Calculated properties

GaN, Co interstitial defect (Co_{i}), in its lowest form at each charge by HSE06 hybrid DFT (remark: not checked against measurements) -> defect level E(+2/+1) − Ev, hydrostatic strain with ΔV/V₀ = -1.5% 1.081 eV, defect level E(+2/+1) − Ev, hydrostatic strain with ΔV/V₀ = +1.5% 1.140 eV, (+2/+1) charge transition level above the VBM at -2% biaxial strain in the (001) plane 1.016 eV, (+2/+1) charge transition level above the VBM at +2% biaxial strain in the (001) plane 1.061 eV, thermodynamic transition level ε(+2/+1) relative to the valence band maximum, uniaxial stress along [100] giving -1% strain 1.058 eV, thermodynamic transition level ε(+2/+1) relative to the valence band maximum, uniaxial stress along [100] giving +1% strain 1.089 eV
aqueous oxidation of the Si-H bond of Si(SiH3)(NH2)(OH)-H (a cluster model of silicon with nitrogen) by HO2⁻, 3 further explicit waters, etchant at 1 mol/L, multistep oxidation by ωB97M-V/C-PCM//B3LYP-D4 (remark: this method missed its lab check; probably overstates the barrier, as another protonated group would leave first; probably too high, as this functional overestimates saddles with a long O-O bond) -> effective activation Gibbs energy at 25 °C (maximum rise above the lowest preceding minimum, reactants and off-path minima included) 50.3 kJ/mol, log10 of the per-bond transition state theory rate in s⁻¹ at 25 °C in 1 M etchant 4.0
reaction in water in which HO2⁻ oxidizes the Ge–Si bond of Ge(OSiH3)3-SiH3 (a molecular model of SiGe underneath its native oxide), 3 further explicit waters, etchant at 1 mol/L, multistep oxidation by ωB97M-V/SMD//B3LYP-D4 (remark: this method missed its lab check) -> ΔGPC relative to isolated reactants (T = 25 °C) -476.3 kJ/mol
bare Ir(111), ordered monolayer of the thiol C4H10S (R-SH → RS* + ½ H2, R = butyl), 5.24 molecules per nm², 1 per cell by rev-vdW-DF2 (remark: not checked against measurements) -> φ (uncoated substrate) 5.79 eV
Si28B24N54C8H10 model of amorphous SiBCN with 8 at.% hydrogen, reaction Si-N + H2 → Si-H + H-N of one molecule with one Si-N bond, at one 1.82 Å bond picked for a low transition state, with the attacked Si bonded to 4 N, and the leaving N to 1 B and 2 Si at angles of 78° and 136° to the bond by rev-vdW-DF2 on r2SCAN+rVV10 geometries (remark: the same calculation in r2SCAN+rVV10 missed its lab check on reaction energies; the glass is a bond-switching model; other bonds change too; this glass's gap and easiest reactions may be those of defects; the molecule splits at another bond first) -> energy of reaction from the separated gas molecule and glass, negative when energetically favored 0.50 eV
trivalent Si center back-bonded to two Si atoms and one O atom near the interface of Si(001)/SiO2/HfO2, 0.5 Å into the Si from interface 4, the lower (001) face of Si against SiO2, total charge 0, reaction: Si• + H2O → Si-OH + H by HSE06 + transition-state theory with a kT/h prefactor (remark: one path at one site in one model; the molecule starts bonded to another atom; the released atom ends up bonded, not free; not checked against measurements) -> lg(kf/s⁻¹), ZPE-corrected, at 125 °C -3.0, lg(kf/s⁻¹), ZPE-corrected, at 400 °C 3.7
amorphous oxide with a metal composition of In:Ga:Zn = 1:3:6, O atom (bonded to 1 In, 1 Ga and 2 Zn; 3.53 Å from the defect) at interstitial H (charge -1; as H on metal; nearest metals Zn at 1.6 Å, Zn at 1.7 Å, Ga at 2.3 Å, Zn at 2.8 Å and In at 3.1 Å) by r2SCAN meta-GGA (remark: such values missed their lab check; a learned potential made the glass; usually not the lowest form at this charge; the sign means little, as η is near 1) -> ¹⁷O QCC (C_Q) 2.78 MHz, asymmetry ηQ of the quadrupole coupling tensor 0.91
Ge, complex formed by As on a lattice site and B on a lattice site (AsGe–BGe), in its lowest form at each charge by r2SCAN meta-GGA -> relaxation volume of the defect with charge 0 -21.2 Å³, dE_f/dε for biaxial strain in the (001) plane, tension positive, q = 0 124 meV/%, strain derivative of the defect formation energy for uniaxial stress along [110] (tensile strain positive), charge state 0, minimum over defect orientations 60 meV/%, strain derivative of the defect formation energy for uniaxial stress along [110] (tensile strain positive), charge state 0, maximum over defect orientations 61 meV/%
2D heterojunction of monolayer WSe2 and polar α-In2Se3-structured monolayer In2S3, 2×2 on √3×√3 cells, rotated by 30°, the polar layer strained to fit, the polar layer's dipole away from WSe2, which lies on its sixfold side by rev-vdW-DF2 with spin-orbit coupling (remark: not checked against measurements; rough, as the gap is nearly or fully closed) -> valence band maximum relative to the vacuum above (at K in the supercell's folded zone) -5.091 eV, contribution of layer 1 from the bottom to the valence band maximum 1 %, contribution of layer 2 from the bottom to the valence band maximum 99 %, EC(supercell Γ) − E_vac(top) -5.271 eV, CBM weight on layer 1 from the bottom 70 %, CBM weight on layer 2 from the bottom 30 %
Σ11 (113) symmetric tilt grain boundary about the [1-10] axis in fluorite CoSi2, with S substituting for Co, 2.13 solute atoms per nm² by LAK + Landauer transport (remark: the same calculation in r2SCAN missed its lab check on pure metals' clean boundaries; may not be converged) -> change in specific resistance relative to the clean grain boundary 0.68 fΩ m², resistance–area product (RA) 2.75 fΩ m², mean electron reflection probability 68.6 %, Landauer conductance per unit area 0.2497 ×10¹⁵ S/m²
CH3C(CH)N_ads → CH3CCH_ads + N_ads on silicon-terminated Mo3Si(110) by optB88-vdW//rev-vdW-DF2 (remark: the same calculation in rev-vdW-DF2 missed its lab check) -> ETS − EIS, with the adsorbed reactant as initial state 1.35 eV
clean Si(001)-2x1 with its in-plane lattice constant changed by +3.0%, reaction GeH4(g) → GeH3* + H* (dissociative adsorption) at the two atoms of one dimer (bare Si and bare Si), 2.51 nm² cell by RPBE//r2SCAN+rVV10 (remark: not checked against measurements) -> energy of adsorption before reaction, with negative values for bound states 0.07 eV, reaction energy relative to the separated reactants -1.85 eV
amorphous In-Ga-O with In:Ga = 1:2, Ga atom (bonded to 4 O; 3.66 Å from the defect) at an O vacancy (charge 0; the missing O was bonded to 4 In; nearest metals In at 1.9 Å, In at 2.1 Å, In at 2.2 Å, Ga at 3.3 Å and In at 3.6 Å) by HSE06 on r2SCAN geometries (remark: such values missed their lab check; a learned potential made the glass) -> ⁷¹Ga quadrupole coupling C_Q (eQV_zz/h) 20.5 MHz
one N atom replacing one O atom in amorphous In-Ga-Zn oxide (In:Ga:Zn atomic ratio 3:2:1), at an O site originally bonded to Zn at 2.01 Å, In at 2.04 Å, In at 2.10 Å by HSE06 hybrid DFT (remark: a learned potential made the glass; not checked against measurements, and a related check on crystals missed; one site in one model) -> reaction energy for filling the oxygen vacancy with ½N2 (charge state 0 → -1, Fermi level at the CBM, negative if favorable) 1.01 eV, reaction energy for filling the oxygen vacancy with ½N2 (charge state +2 → -1, Fermi level at the CBM, negative if favorable) 1.10 eV
bare α-MoO3(010), ligand transfer O* + MoF6 → O-MoF5* + F*, which hands F to a top Mo atom (originally bonded to 6 O), 1.29 nm² cell by transition-state theory on RPBE//r2SCAN+rVV10 (remark: not checked against measurements; a higher saddle may lie on the way; a lower path may exist; the slab may be too thin) -> log10 of the rate of passing over the activation barrier in s⁻¹ per available site, gas reactant at 1 Torr, 150 °C -22.3, log10 of the rate of passing over the activation barrier in s⁻¹ per available site, gas reactant at 1 Torr, 250 °C -17.9, log10 of the rate of passing over the activation barrier in s⁻¹ per available site, gas reactant at 1 Torr, 350 °C -14.9
low-density non-crystalline InGaZnO4 (mass density 4.75 g/cm³), O atom (bonded to 2 In and 1 Ga; 1.81 Å from the defect) at interstitial H (charge +1; as a hydroxyl; nearest metals Ga at 2.4 Å, Ga at 2.6 Å, Zn at 2.7 Å, Zn at 2.9 Å and In at 3.2 Å) by LAK on r2SCAN geometries (remark: such values missed their lab check; a learned potential made the glass; the sign means little, as η is near 1) -> ¹⁷O QCC (C_Q) 2.41 MHz
pristine W(100), one impact of a neutral 8 eV He atom, incident along the normal, on a line that passes 0.81 Å from W at the top and 1.67 Å from W 1.5 Å below the top, slab at 0 K, depths below the host's highest atom, negative above it by r2SCAN molecular dynamics (remark: one trajectory, not a mean) -> instantaneous separation r between the projectile and its nearest neighbour at 0.7 fs 3.52 Å, instantaneous separation r between the projectile and its nearest neighbour at 4 fs 2.89 Å, instantaneous separation r between the projectile and its nearest neighbour at 7.3 fs 2.27 Å, instantaneous separation r between the projectile and its nearest neighbour at 10.7 fs 1.68 Å, instantaneous separation r between the projectile and its nearest neighbour at 14.6 fs 1.32 Å, instantaneous separation r between the projectile and its nearest neighbour at 15.3 fs 1.35 Å
RbTaO3 in the hexagonal 4H structure, stress-free, space group C2221 by r2SCAN+rVV10 (remark: not checked against measurements; the 4H hexagonal cell's phonons weren't tested) -> mean Rb–X distance (X = bonded atom) 3.000 Å, effective coordination number of Rb 11.8, mean Ta–X distance (X = bonded atom) 1.986 Å, effective coordination number of Ta 5.6
Cl-substituted, initially bare wurtzite ZnO(10-10) (0.7 O nm⁻² removed, 2 Cl added per O removed), 1.34 nm² cell by rev-vdW-DF2//r2SCAN+rVV10 -> vacuum level shift relative to the unmodified surface, referenced to the electrostatic potential deep in the slab 0.27 eV
V_O defect in the interface region of a-Al2O3 on a-InGaZn4O7, 2.2 Å into the amorphous InGaZn4O7 from interface 1, at a site bonded to 4 Zn by HSE06 hybrid DFT (remark: one site in one model; a metastable level; the glass itself may hold the carrier; a lower structure may be missing; this method missed its lab check; includes rebonding) -> charge transition level above the a-InGaZn4O7 VBM for +1 → +2, at the fixed geometry of the initial charge state 0.75 eV, lattice relaxation energy following the vertical +1 → +2 transition 1.46 eV, mass-weighted displacement ΔQ between charge states +2 and +1 7.6 amu^½ Å
bare amorphous HfO2 surface, reaction Hf(CF3COO)4* + 4 H* (on O) → Hf vacancy holding 4 H + Hf(CF3COO)4(g) at a top Hf atom (originally bonded to 5 O), 1.19 nm² cell by r2SCAN+rVV10 (remark: not checked against measurements; a state may be metastable; crowded by its periodic images; one patch of a glass that a learned potential made) -> E_des(etch product) 4.45 eV
the aqueous cleavage of the Si-N bond of SiH2(NH2)-NHSiH3 (a cluster model of hydrogen-rich nitride or polysilazane) by OH⁻, 3 further explicit waters, etchant at 1 mol/L, associative path by LC-ωPBE-D3(BJ)/SMD//B3LYP-D4 (remark: this method missed its lab check; the change with temperature is unreliable; ωB97M-V's Si-N barriers are far below those from measured etch rates) -> log10 of the per-bond transition state theory rate in s⁻¹ at 80 °C in 1 M etchant 3.1
amorphous oxide with a metal composition of In:Ga:Zn = 10:1:1, O atom (bonded to 3 In and 1 Zn; 3.55 Å from the defect) at interstitial H (charge -1; as a hydroxyl; nearest metals In at 2.6 Å, In at 2.6 Å, In at 2.6 Å, In at 2.7 Å and In at 3.4 Å) by r2SCAN meta-GGA (remark: such values missed their lab check; a learned potential made the glass; it may ionize in a larger cell; metals trap two of the electrons, and in HSE06 such forms are almost never as stable as charge +1) -> ¹⁷O QCC (C_Q) -1.15 MHz, asymmetry ηQ of the quadrupole coupling tensor 0.77
Si(OH)F2-H + H2O2 reaction (Si–H oxidation, aqueous), 3 further explicit waters, etchant at 1 mol/L, multistep oxidation by ωB97M-V/SMD//B3LYP-D4 (remark: this method missed its lab check) -> activation free energy at 25 °C (largest rise from the reactants or any earlier minimum) 95.0 kJ/mol, log10 of the per-bond transition state theory rate in s⁻¹ at 25 °C in 1 M etchant -3.8, log_10 of the per-bond second-order Eyring rate constant (M⁻¹ s⁻¹) at 25 °C in the dilute limit -3.8
the gas-phase dissociation SeMe(SMe)⁺ → SeMe⁺ + SMe by ωB97M-V//ωB97X-D3(BJ) (remark: not checked against measurements) -> dissociation energy at 0 K 3.31 eV
amorphous oxide with a metal composition of In:Ga:Zn = 1:2:1, nearest metal to an H on metal at interstitial H (charge -1) by LAK on r2SCAN geometries (remark: such values missed their lab check; a learned potential made the glass; most sites include a lasting rearrangement of the glass; most sites probably have a lower form) -> largest magnitude of the ⁷¹Ga quadrupole coupling constant C_Q over 5 sites where the metal is Ga 26.9 MHz, std. dev. (1σ) of abs(C_Q) for ⁷¹Ga over 5 sites where the atom is Ga 6.7 MHz
gas-phase dissociative ionization e⁻ + TaCpCl4 → TaCpCl3 + Cl⁺ + 2 e⁻ by PBE0-D3(BJ)//ωB97X-D3(BJ) (remark: not checked against measurements) -> 0 K thermochemical limit for the reaction 16.29 eV
hydroxylated β-Ga2O3(010), with 5.8 terminal OH and 5.8 bridging OH per nm², reaction O-GaMe2* + N2O → O-GaMe(OMe)* + N2 (oxidant's insertion; following O-H* + GaMe3 → O-GaMe2* + CH4; the grafted Ga is bonded to one O and one OH of the surface), 1.37 nm² cell by r2SCAN+rVV10 (remark: not checked against measurements) -> transition-state energy relative to the adsorbed state 2.15 eV, ETS relative to separated reactants 1.74 eV, reverse activation energy from the adsorbed products 4.78 eV, ΔE‡_overall, largest rise from any state to a subsequent one, desorption step included 2.15 eV
NbH3Cp2 adsorbed on Si-terminated NbSi2(10-12) precovered with 4.9 I per nm², 2.05 nm² cell by rev-vdW-DF2 (remark: the surface itself rearranges) -> q_Bader(ads) 0.00 e, work function change upon adsorption, ΔΦ -0.80 eV, wavenumber of the stiffest harmonic adsorbate mode 3169 cm⁻¹
Al(C2H5)2Cl adsorbed on Al-terminated θ-CuAl2(001) by detailed balance with unit sticking on r2SCAN+rVV10//rev-vdW-DF2 (remark: the same calculation in rev-vdW-DF2 missed its lab check on binding energies) -> log₁₀ of the desorption rate coefficient in s⁻¹ at 200 °C 1.1, log₁₀ of the desorption rate coefficient in s⁻¹ at 300 °C 3.9, log₁₀ of the desorption rate coefficient in s⁻¹ at 400 °C 5.9
one K atom on a substrate-free 1H-MoS2 single layer with an isolated S vacancy in the upper atomic plane of S, where it lands from above, in a periodic sheet of 80 atoms by r2SCAN+rVV10 -> E_HOMO − E_vac (atom side) -4.62 eV, LUMO energy relative to the vacuum level on the atom's side -4.05 eV
third transition state in the aqueous cleavage of the Ge-Ge bond of Ge(GeH3)(OH)2-GeH3 (a cluster model of germanium) by HF, 3 further explicit waters, etchant at 1 mol/L, associative path; at this point: 2 H transfers by ωB97M-V/SMD//B3LYP-D4 -> IAO charge on the central Ge atom 1.36 e, charge of the departing Ge atom in the intrinsic atomic orbital basis -0.13 e